Formula; Symmetry; Theory; Fundamental gap from vertex-corrected quasiparticle self-consistent GW [eV]; Minimum direct band gap from QSGW with vertex corrections [eV]
antiperovskite Ca₃SnO; -; QSGW with the vertex; 0.65; 0.65
Ruddlesden-Popper Ba₂SnO₄; I4/mmm, #139; QSGW with the vertex; 5.60; 5.97